Crystal	Symmetry	System	Theory	Sn isomer shift relative to CaSnO3 or SnO2 [mm/s]	ΔE_Q(Sn) [mm/s]	Main component V_zz of the EFG tensor at Sn [×10²¹ V/m²]	EFG asymmetry parameter η at the Sn site
ordered Sn0.5Si0.5PO4	C2/m	119Sn Mössbauer spectroscopy	r2SCAN meta-GGA	4.68	0.62	-7.36	0.28